Simulation summary

CHC on O-precovered Ru(0001) (9.8 O/nm²), 1.02 nm² cell
functional: rev-vdW-DF2
adsorbate net charge from Bader charge analysis: -0.50 e
adsorption-induced work function change: -0.37 eV
upper end of the adsorbate's harmonic vibrational spectrum: 3129 cm-1

CHCO adsorbed on the Mo (111) facet
functional: rev-vdW-DF2
adsorbate net charge from Bader charge analysis: -1.75 e
work function change upon adsorption at one adsorbate per 1.2 nm²: 0.16 eV
upper end of the adsorbate's harmonic vibrational spectrum: 2620 cm-1